Simulation summary

compound, case, method, remark, quadrupole coupling eQVzz/h of ²⁷Al [MHz], net spin on the atom (in its Voronoi cell) [electrons]
wurtzite AlN, "Li_{Al}–S_{N}, charge +1, spin 1, about Cs symmetry, nucleus: Al with 4 N at 1.87 to 1.89 Å, 1.89 Å from the atom with the most spin, mean of 4 alike", r²SCAN on HSE06 geometries, -, -3.39, -0.004
α-Al2O3, "Ir_{Al} defect, charge -3, spin 1/2, about C1 symmetry, nucleus: Al with 6 O at 1.84 to 1.97 Å, 4.44 Å from the atom with the most spin", PBEsol on HSE06 geometries, this charge is never the stable one, -2.14, 0.008